With HSE06, we obtain for Al5P2AsSb2 (R3m) (constrained to the Ga5P2AsSb2 lattice) a calculated band gap of 0.91 eV. Calculations on MgCdHgZnO4 (Cm) with SCAN (remark: doubtful: it includes the strain energy of another functional's geometry) yield an energy of mixing from MgCd2ZnO4 and MgHg2ZnO4 in the Cm structure of -1.366 meV/atom. With vdW-DF, we obtain for HfW2NbSi4 (Pmm2) a density of states within about 0.2 eV of the Fermi level of 0.534 states/eV per atom. Calculations on YPtP (P-6m2) with PET-OMAD-S (machine-learned potential) (remark: without LO-TO splitting) yield a top optical phonon of 333 cm⁻¹. With PET-OMat-S+D3(BJ) (machine-learned potential), we obtain for Mg4ZnO5 (I4/mmm) (+1.2% biaxial strain in the (001) plane) a mean lattice thermal conductivity at 300 K of 16.49 W/(m K), a lattice thermal conductivity across the c axis at 300 K of 18.34 W/(m K) and a mean lattice thermal conductivity at 300 K with a single isotope of each element of 17.09 W/(m K). Calculations on Heusler HfRu2Sn (Fm-3m) with PBEsol yield a density of states within about 0.2 eV of the Fermi level of 0.110 states/eV per atom, a shear modulus (Hill average) of 118.0 GPa, a Young's modulus (Hill average) of 300.8 GPa, an elastic constant C11 of 378.3 GPa, an elastic constant C12 of 144.3 GPa and an elastic constant C44 of 118.7 GPa. Calculations on ScSeF (C2/m) (ε_biax = +0.75% in the (001) plane) with LMBJ yield a calculated smallest direct gap of 2.499 eV. Calculations on MnNi5Sn2N2 (I4/mmm) with r2SCAN (remark: doubtful: the cell and its end members may not have kept one structure) yield an energy of mixing from Mn3SnN and Ni3SnN in the Pm-3m structure of -36.24 meV/atom.